Crystal	System	Theory	Remark	Result
Ni-terminated δ-Ni$_{2}$Si(100) with Cl substituted for one Si atom 3.1 Å below the surface	axes chosen so that b < a < c	rev-vdW-DF2	-	Cl z-coordinate relative to the top atoms of the clean slab (positive towards vacuum) -2.87 angstrom; displacement Δr of Cl from its nominal lattice site 0.24 angstrom; nearest Cl–Ni separation 2.24 angstrom; q$_{Bader}$(Cl) -0.53 e; maximum host-atom displacement Δr$_{max}$ 0.23 angstrom
Cl substituting for one Si atom at a depth of 0.5 Å in Si/Ti-terminated C54-TiSi$_{2}$(131)	shortest axis a, longest axis c, chlorine relaxes out of the lattice site	rev-vdW-DF2	metastable, as the impurity lies lower away from the site	Cl z-coordinate relative to the top atoms of the clean slab (positive towards vacuum) 1.02 angstrom; displacement Δr of Cl from its nominal lattice site 1.81 angstrom; nearest Cl–Ti separation 2.56 angstrom; nearest Cl–Si separation 2.74 angstrom; q$_{Bader}$(Cl) -0.69 e; maximum host-atom displacement Δr$_{max}$ 1.18 angstrom